transition-state theory on HSE06-D3(BJ)//r2SCAN+rVV10 run on methylated amorphous SiO2 (a model of SiOCH), with 2.8 Si-CH3 and 1.4 OH per nm², reaction [C4H10O3Si]H* + RuO4 → [C4H10O3Si]ORuO2(OH)* at a full inhibitor layer of butyltrihydroxysilane (bound by Si(nBu)(OH)3 → SiC4H11O3* + H*; 2.8 per nm²), 1.45 nm² cell, gas at 10 Pa (remark: not checked against measurements; an unconfirmed saddle; its electronic state is in doubt; one patch of a glass that a learned potential made; the slab may have a lower form; with estimated vibrations) finished: Arrhenius activation energy of the reaction from the adsorbed state at 250 °C = 0.85 eV, log10(k/s⁻¹) from the adsorbed state at 250 °C = 4.3, base-10 logarithm of the reverse rate coefficient in s⁻¹ at 250 °C = -6.2, log10 of the forward turnover frequency in s⁻¹ at 250 °C, neglecting the reverse reaction = -3.1
transition-state theory on rev-vdW-DF2//r2SCAN+rVV10 run on bare WC(0001), ending in W, reaction Hf(NMe2)4 → C8H23HfN4* + H* (by C-H scission; Hf(NMe2)4 = tetrakis(dimethylamido)hafnium), 0.88 nm² cell, gas at 10 Pa (remark: this method missed its lab check on sticking probabilities; crowded by its periodic images) finished: Arrhenius activation energy of the reaction from the adsorbed state at 250 °C = 0.46 eV, log10(k/s⁻¹) from the adsorbed state at 250 °C = 8.9, base-10 logarithm of the reverse rate coefficient in s⁻¹ at 250 °C = -5.0, log10 of the probability of reaction per gas-surface collision at 250 °C = 0.0
transition-state theory on rev-vdW-DF2//r2SCAN+rVV10 run on bare Ru(0001), reaction HfCl4 → HfCl3* + Cl* at a full inhibitor layer of N,N-dimethylaniline (bound by PhNMe2 → C8H10N* + ½ H2; 1.9 per nm²), less one molecule per cell,, 1.57 nm² cell, gas at 10 Pa (remark: not checked against measurements; from a constrained structure, not a true saddle; with estimated vibrations) finished: Arrhenius activation energy of the reaction from the adsorbed state at 250 °C = 0.10 eV, log10(k/s⁻¹) from the adsorbed state at 250 °C = 12.2, base-10 logarithm of the reverse rate coefficient in s⁻¹ at 250 °C = 12.6, log10 of the forward turnover frequency in s⁻¹ at 250 °C, neglecting the reverse reaction = 4.1
transition-state theory on r2SCAN+rVV10 run on OH-terminated amorphous Al2O3 (7.2 OH nm⁻²), reaction O-H* + MoO2Cl2 → O-MoO2Cl* + HCl at a full inhibitor layer of acetylacetone (enol) (bound by Hacac + OH* → C5H7O2* + H2O; 3.6 per nm²), less one molecule per cell,, 1.11 nm² cell, gas at 10 Pa (remark: not checked against measurements; from a constrained structure, not a true saddle; one patch of a glass that a learned potential made; the slab has a lower form; the top may be a constrained point on the way into the layer; with estimated vibrations) finished: Arrhenius activation energy of the reaction from the adsorbed state at 400 °C = 0.26 eV, log10 of the frequency factor for reaction of the adsorbed molecule in s⁻¹ at 400 °C = 12.4, log10(k/s⁻¹) from the adsorbed state at 400 °C = 10.4, base-10 logarithm of the reverse rate coefficient in s⁻¹ at 400 °C = 6.4, log10 of the probability of reaction per gas-surface collision at 400 °C = -4.2